DFT results

crystal	space group	case	functional	remark	result
SnTiSSe₃	P3m1	-	r²SCAN+D3(BJ)	-	calculated energy separation between the highest filled and lowest empty states 0.113 eV
IrCo4Ag3	P3m1	-	DFT-HSE06	-	calculated bandgap energy 0.0 eV
TaLaSr₂O₆	P2₁/c	neutral strontium vacancy defect (VSr), 40-atom simulation cell	DFT-PBEsol	-	total spin moment per cell 0.000 μ_B
NbMo₂TiS₈	Imm2	-	DFT (LDA)	-	density of states within about 0.4 eV of the Fermi energy 0.345 states/eV per atom; maximum site-projected spin moment 0.000 μ_B
FeMo₄Nb₅	P4/mmm	(101) surface plane, slab thickness = 9.3 Å	DFT-r2SCAN	-	net spin moment 0.1 μ_B/atom
MoTa₃	Immm	(010) surface plane, slab thickness = 4.6 Å	r²SCAN+SOC	doubtful: it includes the strain energy of another functional's geometry	specific surface energy 2.7 J/m²
Ta2W2VC5	I4/mmm	neutral O interstitial, 50-atom cell	HSE12s	doubtful: the cells may differ in a second way, such as a distortion that only some of them made, so their differences needn't come from the stated change	density of states within about 0.4 eV of the Fermi energy 0.320 states/eV per atom
AuBi2Sb	R-3m	(10-10) surface, 3.7 Å film	DFT-r2SCAN	-	work function Φ 4.4 eV
Ag₃Pt₂	I4/mmm	(101) surface plane, slab thickness = 8.3 Å	WC	-	density of states within about 0.2 eV of the Fermi energy 0.576 states/eV per atom
Sc2InN	Cmcm	(001) surface, 11.2 Å film	DFT-r2SCAN	-	specific surface energy 1.1 J/m²
Co4PtAl5	P4/mmm	(110) surface, 7.9 Å film	DFT-r2SCAN	doubtful	work function Φ 4.9 eV
RhPd4	R-3m	-	DFT-PBEsol	-	B0 221 GPa
SnAu₂BaSb	I4̄m2	neutral antimony vacancy defect (VSb), pure-element reservoirs, 25-atom supercell	optB88-vdW	doubtful: it includes the strain energy of another functional's geometry	energy of formation 0.6 eV
ZnCuTi₆	P4/mmm	neutral copper-on-zinc antisite defect (CuZn), 32-atom simulation cell	DFT-HSE06	-	density of states within about 0.4 eV of the Fermi energy 0.933 states/eV per atom
V	Im-3m	(10-10) surface, 11.1 Å film	DFT-HSE06	-	density of states within about 0.2 eV of the Fermi energy 1.129 states/eV per atom
NiWO4	P2/c	Ti substituting for W, 1 in 4	PBEsol+SOC	not the ground state	total spin moment per cell 6.002 μ_B; maximum site-projected spin moment 1.338 μ_B; largest single-atom μ_orb (magnitude) 0.129 μ_B
NbWRu2O8	Pmmm	-	DFT (LDA)	-	density of states within about 0.4 eV of the Fermi energy 0.632 states/eV per atom
AuPd₂Ba	R3̄m	(101̄0) surface plane, slab thickness = 6.7 Å	r²SCAN+SOC	-	work function Φ 3.2 eV
FeGe₂	I4/mcm	substitutional antimony on the iron site (SbFe), 1 of 8 replaced	DFT-PBEsol	-	substitution energy 3.3 eV
Cr₃Si	Pm3̄n	substitutional arsenic on the chromium site (AsCr), 1 of 24 replaced	DFT-PBEsol	-	substitution energy 2.2 eV
PdNi7	R-3m	-	DFT-r2SCAN	-	net spin moment 0.7 μ_B/atom
AlB5N6	P3m1	Ga substituting for B (site 5 of 5), 5% Ga	DFT-HSE06	-	length of lattice vector a 2.661 angstrom; cell parameter along the c axis 13.24 angstrom; mean dopant–neighbour distance over the 4 closest atoms 1.818 angstrom; change in average atomic volume 3.183 %
geikielite (TiMgO₃)	-	substitutional manganese on the magnesium site (MnMg), 1 of 8 replaced	DFT-r2SCAN	-	length of lattice vector a 5.063 angstrom; cell parameter along the c axis 13.91 angstrom; mean dopant–neighbour distance over the 6 closest atoms 2.142 angstrom; change in average atomic volume 0.618 %
Ni₂CoRb₂S₄	Fmmm	neutral cobalt-on-nickel antisite defect (CoNi), 36-atom simulation cell	DFT-PBEsol	-	density of states within about 0.4 eV of the Fermi energy 0.338 states/eV per atom; near-EF spin polarization -66.00 %; total spin moment per cell 5 μ_B; maximum site-projected spin moment 0.892 μ_B